amorphous InGaZnO4 of low density (5.53 g/cm³), O atom (bonded to 1 In and 2 Ga; 2.90 Å from the defect) at an O vacancy holding one H (charge -1; as H on metal; the missing O was bonded to 2 In and 1 Zn; nearest metals Zn at 1.7 Å, In at 1.7 Å, In at 2.3 Å, Zn at 3.2 Å and In at 3.3 Å)
functional: HSE06 on r²SCAN geometries
remark: such values missed their lab check; a learned potential made the glass; metals trap two of the electrons, and in HSE06 such forms are almost never as stable as charge +1
electric quadrupole coupling constant C_Q of the O-17 nucleus: 4.17 MHz

amorphous InGaZnO_x (In/Ga/Zn molar ratio 1/3/2), O atom (bonded to 2 Ga and 1 Zn at 1.81 to 2.07 Å) (the higher in coupling of 2 such), quenched sample no. 7, free of defects
functional: r²SCAN with semicore states
remark: such values missed their lab check; a learned potential made the glass
electric quadrupole coupling constant C_Q of the O-17 nucleus: 5.33 MHz

amorphous In-Ga-Zn oxide (In:Ga:Zn = 1:1:4), O atom (bonded to 1 Ga and 3 Zn; 3.09 Å from the defect) at interstitial H (charge +1; as a hydroxyl; nearest metals Zn at 2.3 Å, Ga at 2.4 Å, Ga at 2.7 Å, Zn at 2.8 Å and Zn at 3.2 Å)
functional: r2SCAN
remark: such values missed their lab check; a learned potential made the glass; includes a lasting rearrangement of the glass
electric quadrupole coupling constant C_Q of the O-17 nucleus: -2.54 MHz
quadrupolar asymmetry parameter η_Q: 0.16

amorphous InGaZnO_x (In/Ga/Zn molar ratio 1/2/1), O atom (bonded to 1 Ga and 2 Zn; to 1 In, 1 Ga and 1 Zn without the defect; 3.86 Å from the defect) at interstitial H (charge -1; as a hydroxyl; nearest metals In at 2.5 Å, In at 2.6 Å, In at 2.6 Å, Ga at 2.9 Å and In at 3.0 Å)
functional: HSE06 on r²SCAN geometries
remark: such values missed their lab check; a learned potential made the glass; it may ionize in a larger cell; metals trap two of the electrons, and in HSE06 such forms are almost never as stable as charge +1; includes a lasting rearrangement of the glass
electric quadrupole coupling constant C_Q of the O-17 nucleus: 5.73 MHz

amorphous In-Ga-Zn oxide (In:Ga:Zn = 2:1:2), O atom (bonded to 2 In and 2 Zn at 2.02 to 2.14 Å), defect-free, quenched sample 3
functional: r²SCAN with semicore states
remark: such values missed their lab check; a learned potential made the glass
electric quadrupole coupling constant C_Q of the O-17 nucleus: -1.48 MHz

amorphous In2O3, O atom (bonded to 3 In; 3.48 Å from the defect) at interstitial H (charge +1; as a hydroxyl; nearest metals In at 2.7 Å, In at 2.7 Å, In at 2.8 Å, In at 3.1 Å and In at 3.3 Å)
functional: LAK on r²SCAN geometries
remark: such values missed their lab check; a learned potential made the glass; includes a lasting rearrangement of the glass
electric quadrupole coupling constant C_Q of the O-17 nucleus: 3.62 MHz

amorphous In-Ga-Zn oxide (In:Ga:Zn = 10:1:1), O atom (bonded to 4 In; 3.42 Å from the defect) at interstitial H (charge +1; as a hydroxyl; nearest metals In at 2.5 Å, In at 2.7 Å, Ga at 2.7 Å, In at 2.8 Å and In at 2.9 Å)
functional: HSE06 on r²SCAN geometries
remark: such values missed their lab check; a learned potential made the glass; includes a lasting rearrangement of the glass
electric quadrupole coupling constant C_Q of the O-17 nucleus: 1.59 MHz

indium gallium oxide (amorphous, 1 In per 1 Ga), O atom (bonded to 2 In and 1 Ga; 3.75 Å from the defect) at an O vacancy holding one H (charge -1; as H on metal; the missing O was bonded to 3 In; nearest metals In at 1.7 Å, In at 1.9 Å, In at 2.4 Å, Ga at 3.4 Å and In at 3.4 Å)
functional: r2SCAN
remark: such values missed their lab check; a learned potential made the glass; metals trap two of the electrons, and in HSE06 such forms are almost never as stable as charge +1
electric quadrupole coupling constant C_Q of the O-17 nucleus: 3.42 MHz
quadrupolar asymmetry parameter η_Q: 0.81

amorphous InGaZnO_x (In/Ga/Zn molar ratio 2/3/1), O atom (bonded to 2 In and 2 Ga; 2.96 Å from the defect) at an O vacancy holding two H (charge +2; as one H on metal and a hydroxyl; the missing O was bonded to 2 In, 1 Ga and 1 Zn; nearest metals Ga at 1.8 Å, In at 2.2 Å, Zn at 2.5 Å, In at 2.5 Å and In at 3.6 Å)
functional: LAK on r²SCAN geometries
remark: such values missed their lab check; a learned potential made the glass
electric quadrupole coupling constant C_Q of the O-17 nucleus: 3.81 MHz

amorphous InGaZnO_x (In/Ga/Zn molar ratio 3/1/2), O atom (bonded to 1 In and 3 Zn; 3.78 Å from the defect) at an O vacancy (charge 0; the missing O was bonded to 2 In and 1 Ga; nearest metals In at 1.7 Å, In at 2.3 Å, Ga at 2.4 Å, Ga at 3.1 Å and Zn at 3.5 Å)
functional: LAK on r²SCAN geometries
remark: such values missed their lab check; a learned potential made the glass; it may ionize in a larger cell
electric quadrupole coupling constant C_Q of the O-17 nucleus: 2.88 MHz

amorphous InGaZnO_x (In/Ga/Zn molar ratio 1/4/1), O atom (bonded to 1 In, 1 Ga and 1 Zn; 3.68 Å from the defect) at interstitial H (charge -1; as a hydroxyl; nearest metals Ga at 2.6 Å, In at 2.7 Å, In at 2.8 Å, In at 2.9 Å and Zn at 2.9 Å)
functional: LAK on r²SCAN geometries
remark: such values missed their lab check; a learned potential made the glass; metals trap two of the electrons, and in HSE06 such forms are almost never as stable as charge +1; includes a lasting rearrangement of the glass
electric quadrupole coupling constant C_Q of the O-17 nucleus: 5.01 MHz

amorphous In-Zn oxide (In:Zn = 1:5), O atom (bonded to 4 Zn; 3.51 Å from the defect) at interstitial H (charge +1; as a hydroxyl; nearest metals Zn at 2.5 Å, Zn at 2.5 Å, Zn at 2.5 Å, Zn at 2.6 Å and Zn at 2.7 Å)
functional: LAK on r²SCAN geometries
remark: such values missed their lab check; a learned potential made the glass
electric quadrupole coupling constant C_Q of the O-17 nucleus: -2.30 MHz

amorphous In-Ga-Zn oxide (In:Ga:Zn = 1:3:6), O atom (neighbours Zn at 1.91 Å (which has 3 O), Zn at 1.96 Å (5 O), In at 2.08 Å (4 O); 2.77 Å from the defect) at an O vacancy (charge 0; the missing O was bonded to 1 In, 1 Ga and 2 Zn; nearest metals Ga at 1.7 Å, Zn at 1.7 Å, Zn at 1.9 Å, In at 2.8 Å and Ga at 3.5 Å)
functional: r2SCAN
remark: such values missed their lab check; a learned potential made the glass
electric quadrupole coupling constant C_Q of the O-17 nucleus: 5.76 MHz
quadrupolar asymmetry parameter η_Q: 0.30

amorphous InGaZnO_x (In/Ga/Zn molar ratio 4/2/3), O atom (of a hydroxyl; neighbours Zn at 2.01 Å (which has 4 O), Zn at 2.26 Å (5 O), In at 2.32 Å (6 O); H at 0.970 Å; 0.97 Å from the defect) at interstitial H (charge -1; as a hydroxyl; nearest metals Zn at 2.3 Å, Zn at 2.5 Å, Zn at 2.7 Å, In at 2.7 Å and In at 2.8 Å)
functional: HSE06 on r²SCAN geometries
remark: such values missed their lab check; a learned potential made the glass; it may ionize in a larger cell; metals trap two of the electrons, and in HSE06 such forms are almost never as stable as charge +1
electric quadrupole coupling constant C_Q of the O-17 nucleus: -6.30 MHz
quadrupolar asymmetry parameter η_Q: 0.72

amorphous Ga-Zn oxide (Ga:Zn = 5:1), O atom (bonded to 3 Ga at 1.86 to 1.87 Å), defect-free, quenched sample 2
functional: r²SCAN with semicore states
remark: such values missed their lab check; a learned potential made the glass
electric quadrupole coupling constant C_Q of the O-17 nucleus: 5.61 MHz

gallium zinc oxide (amorphous, 2 Ga per 1 Zn), O atom (neighbours Zn at 1.95 Å (which has 4 O), Zn at 1.98 Å (4 O), Zn at 2.09 Å (3 O), Zn at 2.09 Å (5 O); 2.67 Å from the defect) at interstitial H (charge -1; as H on metal; nearest metals Zn at 1.7 Å, Zn at 1.8 Å, Zn at 1.9 Å, Ga at 3.1 Å and Ga at 3.5 Å)
functional: HSE06 on r²SCAN geometries
remark: such values missed their lab check; a learned potential made the glass; usually not the lowest form at this charge; includes a lasting rearrangement of the glass
electric quadrupole coupling constant C_Q of the O-17 nucleus: 3.10 MHz
quadrupolar asymmetry parameter η_Q: 0.56

amorphous InGaZnO_x (In/Ga/Zn molar ratio 4/1/1), O atom (bonded to 1 In, 1 Ga and 2 Zn at 1.83 to 2.17 Å), quenched sample no. 2, free of defects
functional: LAK on r²SCAN geometries
remark: such values missed their lab check; a learned potential made the glass
electric quadrupole coupling constant C_Q of the O-17 nucleus: -2.40 MHz

indium zinc oxide (amorphous, 1 In per 1 Zn), O atom (bonded to 3 In and 1 Zn; 3.35 Å from the defect) at interstitial H (charge +1; as a hydroxyl; nearest metals Zn at 2.4 Å, Zn at 2.6 Å, In at 2.6 Å, In at 2.8 Å and In at 3.0 Å)
functional: HSE06 on r²SCAN geometries
remark: such values missed their lab check; a learned potential made the glass
electric quadrupole coupling constant C_Q of the O-17 nucleus: -1.35 MHz

amorphous In-Zn oxide (In:Zn = 1:3), O atom (of a hydroxyl; neighbours Zn at 1.96 Å (which has 4 O), Zn at 2.06 Å (4 O), In at 2.27 Å (6 O); H at 1.007 Å; 1.01 Å from the defect) at interstitial H (charge -1; as a hydroxyl; nearest metals In at 2.3 Å, Zn at 2.4 Å, Zn at 2.6 Å, In at 2.7 Å and Zn at 2.7 Å)
functional: r2SCAN
remark: such values missed their lab check; a learned potential made the glass; it may ionize in a larger cell; metals trap two of the electrons, and in HSE06 such forms are almost never as stable as charge +1
electric quadrupole coupling constant C_Q of the O-17 nucleus: -3.64 MHz
quadrupolar asymmetry parameter η_Q: 0.36

amorphous InGaZnO_x (In/Ga/Zn molar ratio 2/1/1), O atom (bonded to 2 In and 2 Ga; 3.88 Å from the defect) at interstitial H (charge -1; as a hydroxyl; nearest metals In at 2.8 Å, In at 2.8 Å, In at 2.9 Å, In at 3.0 Å and In at 3.1 Å)
functional: HSE06 on r²SCAN geometries
remark: such values missed their lab check; a learned potential made the glass; it may ionize in a larger cell; metals trap two of the electrons, and in HSE06 such forms are almost never as stable as charge +1; includes a lasting rearrangement of the glass
electric quadrupole coupling constant C_Q of the O-17 nucleus: -3.67 MHz

amorphous In-Zn oxide (In:Zn = 1:2), O atom (neighbours Zn at 2.09 Å (which has 4 O), In at 2.10 Å (5 O), In at 2.12 Å (6 O), Zn at 2.16 Å (4 O); 2.45 Å from the defect) at an O vacancy holding one H (charge -1; as H on metal; the missing O was bonded to 1 In and 2 Zn; nearest metals Zn at 1.8 Å, Zn at 2.0 Å, In at 2.2 Å, In at 3.2 Å and Zn at 3.3 Å)
functional: r2SCAN
remark: such values missed their lab check; a learned potential made the glass; it may ionize in a larger cell; metals trap two of the electrons, and in HSE06 such forms are almost never as stable as charge +1; the sign means little, as η is near 1
electric quadrupole coupling constant C_Q of the O-17 nucleus: 1.48 MHz
quadrupolar asymmetry parameter η_Q: 0.99

amorphous InGaZnO_x (In/Ga/Zn molar ratio 5/1/6), O atom (bonded to 2 In and 1 Zn; 2.85 Å from the defect) at an O vacancy holding one H (charge -1; as H on metal; the missing O was bonded to 1 In, 1 Ga and 1 Zn; nearest metals Ga at 1.6 Å, In at 2.2 Å, Zn at 2.9 Å, In at 3.3 Å and In at 3.5 Å)
functional: r2SCAN
remark: such values missed their lab check; a learned potential made the glass; it may ionize in a larger cell; metals trap two of the electrons, and in HSE06 such forms are almost never as stable as charge +1
electric quadrupole coupling constant C_Q of the O-17 nucleus: 3.90 MHz
quadrupolar asymmetry parameter η_Q: 0.47

amorphous InGaZnO_x (In/Ga/Zn molar ratio 2/1/3), O atom (bonded to 1 In, 1 Ga and 2 Zn; 2.83 Å from the defect) at an O vacancy (charge 0; the missing O was bonded to 1 In, 2 Ga and 1 Zn; nearest metals Ga at 1.5 Å, In at 1.9 Å, Zn at 2.0 Å, Ga at 2.4 Å and In at 3.2 Å)
functional: HSE06 on r²SCAN geometries
remark: such values missed their lab check; a learned potential made the glass
electric quadrupole coupling constant C_Q of the O-17 nucleus: 2.09 MHz

amorphous InGaZnO_x (In/Ga/Zn molar ratio 1/1/2), O atom (bonded to 2 Ga and 1 Zn; to 1 In, 2 Ga and 1 Zn without the defect; 3.96 Å from the defect) at interstitial H (charge -1; as a hydroxyl; nearest metals Zn at 2.3 Å, Zn at 2.4 Å, In at 2.5 Å, Zn at 2.8 Å and Zn at 3.1 Å)
functional: HSE06 on r²SCAN geometries
remark: such values missed their lab check; a learned potential made the glass; metals trap two of the electrons, and in HSE06 such forms are almost never as stable as charge +1
electric quadrupole coupling constant C_Q of the O-17 nucleus: 4.86 MHz

indium gallium oxide (amorphous, 3 In per 1 Ga), O atom (bonded to 4 In; 3.40 Å from the defect) at an O vacancy holding one H (charge -1; as H on metal; the missing O was bonded to 3 In and 1 Ga; nearest metals Ga at 1.6 Å, In at 2.3 Å, In at 2.6 Å, In at 3.0 Å and In at 3.6 Å)
functional: HSE06 on r²SCAN geometries
remark: such values missed their lab check; a learned potential made the glass; it may ionize in a larger cell; metals trap two of the electrons, and in HSE06 such forms are almost never as stable as charge +1
electric quadrupole coupling constant C_Q of the O-17 nucleus: -3.08 MHz